Computed values

Formula; Case; Functional; Remark; Average Bader charge on the bonded Si neighbours prior to recoil [e]
Si(100)-(2×1), with one Cl on each dimer atom; recoil ejection of Cl from the surface, kick 50° from the outward normal at a random open azimuth to the Cl atom, which has 1 Cl-Si bond to the surface and is outermost, 1.18 nm² cell at 0 K; DFT-r2SCAN; Bader's method divides the host's own bonds unreliably; 0.67